Simulation summary

Formula & Symmetry & System & Functional & Electron affinity (EA) [eV] \\
\hline
ordered AlP$_{0.8}$As$_{0.2}$ & Cm, #8 & (010) surface plane, slab thickness = 7.8 Å & r2SCAN+D4 & 4.26 \\